Calculated properties

PtMn (P4/mmm), pressure: 10 GPa, input structure: P4/mmm
functional: DFT (PBE)
remark: doubtful: it includes the strain energy of another functional's geometry
enthalpy relative to the CsCl type structure: -16.01 meV/atom

FePd (R$\bar{3}$m), at p = 1.5 GPa
functional: r2SCAN meta-GGA
remark: doubtful: it includes the strain energy of another functional's geometry
enthalpy relative to the CsCl type structure: -16.65 meV/atom